DFT results

hexagonal RuSi2 (space group P6/mmm, no. 191) / PBE / formation enthalpy: 0.25 eV per atom; vs experiment: RuSi2 (phase not stated): formation enthalpy -16 kcal/mol, or -0.231 eV/atom (298 K)
monoclinic Cd3ZnS3Se (space group Pm, no. 6) / PET-MAD-S 1.6 (machine-learned potential) / formation enthalpy: -0.85 eV per atom